DFT results

r2SCAN+rVV10 predicts that the Mnᵢ defect in Bi₃SbTe₆ (#166) (ordered alloy) has a minimum Mn–Te interatomic distance in charge state +2 of 2.87 Å.